aqueous species Hg(C10H12N2O8)(H2O)²⁻, capped trigonal prismatic, singlet, ligand bound by 2 amine N and 4 carboxyl O; ligand, in any protonation state: ethylenediaminetetraacetate by B3LYP-D4/C-PCM with 12 explicit outer waters -> avg. d(Hg–N_amine) 2.434 Å, average Hg–O bond distance for coordinated carboxy groups 2.598 Å, mean Hg–O(water) bond distance 2.287 Å, number of hydrogen bonds donated to outer-sphere water molecules 2, H-bond count with outer waters (solute as acceptor) 11